DFT results

[r²SCAN on r²SCAN+rVV10 geometries] hydroxylated hexagonal La2O3(0001) (10.0 OH/nm²), C atom (in C9H24HfN3; bonded to 3 H and N; one of 3 alike) of the adsorbed product of the step O-H* + Hf(NEtMe)4 → O-Hf(NEtMe)3* + HNEtMe, surface coverage 0.83 nm⁻² (remark: one of several forms of this termination; the surface is metastable, as it has a lower form; the product may have lower forms; a little less sure, as it converged slowly): C Bader charge (core-hole state, incl. hole charge) = -0.76 e, number of electrons gained by the adsorbate on core-hole formation from Bader analysis, which overestimates the charge transfer = 0.12
[r²SCAN+rVV10] fluorinated rutile TiO2(110), with 5.2 terminal F and 5.2 bridging F per nm², etch step *TiF + HCl(g) → *TiF-Cl + H (on 1 O) (HCl splitting its H-Cl bond), 1.15 nm² cell (remark: not checked against measurements; sensitive to the slab's thickness; the surface is metastable, as it has a lower form): activation energy from the adsorbed state = 1.52 eV, transition state energy with respect to the separated reactants = 1.30 eV, reverse activation energy = 0.22 eV, overall barrier (largest rise from any state to a later one) = 1.52 eV
[r2SCAN meta-GGA] amorphous oxide of In and Ga in the atomic ratio 1:5, Ga atom (bonded to 5 O; 3.87 Å from the defect) at interstitial H (charge +1; as a hydroxyl; nearest metals Ga at 2.4 Å, Ga at 2.5 Å, Ga at 2.9 Å, In at 3.0 Å and Ga at 3.1 Å) (remark: such values missed their lab check; a learned potential made the glass; includes a lasting rearrangement of the glass): ⁷¹Ga QCC (C_Q) = 10.0 MHz, electric field gradient asymmetry parameter = 0.85
[r²SCAN+rVV10] Zr(NEtMe)4 adsorbed on bare wurtzite ZnO(10-10), coverage 0.54 per nm², intact: shortest adsorbate–surface Zr–O distance = 2.09 angstrom, shortest adsorbate–surface N–Zn distance = 1.97 angstrom, maximum change in Zr–N bond length upon adsorption = 0.328 angstrom, maximum change in C–N bond length upon adsorption = 0.032 angstrom